DFT results

formula; space group; case; method; remark; result
ordered GaP0.6As0.4; Cm; neutral Ga-site vacancy (site 1 of 5), 30-atom supercell, referenced to the pure elements; rSCAN; doubtful: it includes the strain energy of another functional's geometry; formation energy 3.42 eV
Ge2S5Sc2; -; Hf on the Sc site in a sheet, x_Hf = 25%; TPSS; doubtful; work function 5.01 eV
GaPb3; P63/mmc; neutral Ga-site vacancy, 24-atom supercell, Ga-rich conditions; PET-OMat-S (machine-learned potential); -; formation energy 0.16 eV
BaEuO2; P4/mmm; -; PBE+D4+U; doubtful: it includes the strain energy of another functional's geometry; energy of mixing from EuO and BaO in the Fm-3m structure 70.00 meV/atom
1T-hafnium disulfide; -; sheet, thickness of 4 layers; PBE+D3(BJ); -; ionization energy 6.30 eV
diamond cubic silicon; -; neutral interstitial F atom, 32-atom supercell, referenced to the pure elements; DFT-PBE; -; formation energy -1.36 eV
La2Mg17; P63/mmc; neutral Mg on the La site (18-fold site), 38-atom supercell; DFT-PBE; -; "mean outward shift of the defect site's first shell of neighbours 0.012 Å; largest shift of a host atom 0.167 Å"
Co3Sn2S2; R-3m; Sb substituting for Sn (8-fold site), 12.5% Sb; DFT-PBE; -; "net spin moment of the cell 5.001 μB; largest spin moment on one atom 0.450 μB"